We ran r²SCAN on Mg6GeO8 (space group Fm-3m) (at 600 K) and found that its percentage ratio of third-order to harmonic forces under classical thermal sampling is 19, its percent of heat-carrying phonon scattering due to four-phonon processes is 7 and its percentage contribution of tunneling to thermal conductivity is 12.